Calculations on the recoil ejection of MoCl from the surface of surface obtained by adding 3.6 Cl atoms per nm² to bare Mo(110) (9.604 eV outward recoil normal to the surface applied to all of MoCl including shared ligands, one trajectory, 10 Mo-Mo and 2 Cl-Mo bonds to the surface, Mo 1.92 Å below the highest atom, A = 0.84 nm², T = 0 K) with r²SCAN molecular dynamics yield an E$_k$ of MoCl normal to the surface (t = 15.01 fs) of 8.38 eV, an E$_k$ of MoCl normal to the surface (t = 30.72 fs) of 6.68 eV, an E$_k$ of MoCl normal to the surface (t = 48.08 fs) of 5.14 eV, an E$_k$ of MoCl normal to the surface (t = 64.49 fs) of 4.13 eV, an E$_k$ of MoCl normal to the surface (t = 86.3 fs) of 3.03 eV and an E$_k$ of MoCl normal to the surface (t = 113.36 fs) of 2.04 eV.